{"formula": "AlGeS3", "sg": "P-31m, trigonal", "case": "on the lattice of InGeS3", "xc": "rev-vdW-DF2", "remark": "doubtful: a control may not isolate what it is meant to, or may not be quite as described", "G_VRH [GPa]": 14.78, "modulus of elasticity (Hill average) [GPa]": 35.33, "elastic stiffness constant C11 [GPa]": 100.4, "elastic stiffness constant C12 [GPa]": 24.61, "elastic stiffness constant C13 [GPa]": -0.49, "elastic stiffness constant C33 [GPa]": 11.72}
{"formula": "Pt7Pb", "sg": "Fm-3m, cubic", "xc": "GFN1-xTB (tight binding)", "G_VRH [GPa]": 8.47, "modulus of elasticity (Hill average) [GPa]": 25.00, "elastic stiffness constant C11 [GPa]": 200.1, "elastic stiffness constant C12 [GPa]": 161.5, "elastic stiffness constant C44 [GPa]": 4.52, "polycrystalline Poisson's ratio ν (Hill average)": 0.476}